Q: What does PBE give for ZnTe (F-43m) (+3% biaxial strain in the (001) plane)?
A: The elastic strain energy is 9.589 meV/atom and the average in-plane stress (tensile positive) is 1.669 GPa.

Task: estimate the PET-OMat-S+D3(BJ) (machine-learned potential) result for GeSiO4 (Cmmm) (+1.5% biaxial strain in the (001) plane).
Answer: elastic strain energy 4.827 meV/atom and average in-plane stress (tensile positive) 5.659 GPa